Within DFT (r2SCAN), an O atom (bonded to 2 In and 1 Zn; to 2 In, 1 Ga and 1 Zn without the defect; 3.68 Å from the defect) at interstitial H (charge -1; as H on metal; nearest metals Zn at 1.7 Å, Ga at 1.8 Å, Ga at 3.0 Å, Zn at 3.3 Å and Ga at 3.3 Å) in a-InGaZnO4 (cooling rate 3 K/ps) (remark: not checked against measurements; a learned potential made the glass; usually not the lowest form at this charge; includes a lasting rearrangement of the glass; without the cell's charged background, about 0.2 eV higher per unit of positive charge; with the core hole its sign may differ) is found to have an initial-state O 1s core-level shift (CLS) from the mean O binding energy in the defect-free film of -0.71 eV and a defect-induced initial-state shift in the O 1s binding energy of the same atom of -0.54 eV.